{"formula": "c-BP", "case": "chromium dopant on a boron site, 1 out of 27", "xc": "DFT-HSE06", "remark": "doubtful: it includes the strain energy of another functional's geometry", "substitution energy [eV]": 4.3}
{"formula": "Ba5Ca(110) slab", "sg": "No. 123", "case": "10.3 Å slab", "xc": "vdW-DF-cx", "density of states within about 0.2 eV of the Fermi level [states/eV per atom]": 0.817}
{"formula": "InGeGaTe3", "sg": "P3m1", "case": "neutral Te vacancy (next to 3 Ga and 3 Ge), 24-atom cell, from the pure elements", "xc": "DFT (LDA)", "remark": "doubtful: it includes the strain energy of another functional's geometry", "defect formation energy [eV]": 1.8}
{"formula": "Ca2ZrO4(100) slab", "sg": "No. 55", "case": "14.2 Å slab", "xc": "rVV10", "calculated band gap [eV]": 2.3}
{"formula": "CdAlSbTe", "sg": "R3m", "case": "P substituting for Te, 1 in 7", "xc": "DFT-r2SCAN", "lattice constant a [Å]": 4.433, "lattice constant c [Å]": 22.03, "mean distance from the doped site to its 4 nearest neighbours [Å]": 2.462, "change in volume per atom [%]": -2.299}
{"formula": "AgAuAl2O4", "sg": "No. 187", "case": "neutral silver vacancy, 32-atom supercell", "xc": "DFT-r2SCAN", "mean outward shift of the defect site's first shell of neighbours [Å]": 0.065, "largest shift of a host atom [Å]": 0.065}
{"formula": "tetragonal Fe2B", "sg": "I4/mcm", "xc": "PBEsol+DMFT", "largest lasting moment of a d shell in the paramagnet [μB]": 1.059, "largest instantaneous moment of a d shell [μB]": 2.023}
{"formula": "Mg5Y", "sg": "No. 155", "case": "neutral magnesium vacancy (next to 9 Mg and 3 Y), 24-atom supercell, Mg-rich conditions", "xc": "DFT (LDA)", "remark": "doubtful: it includes the strain energy of another functional's geometry", "defect formation energy [eV]": 1.3}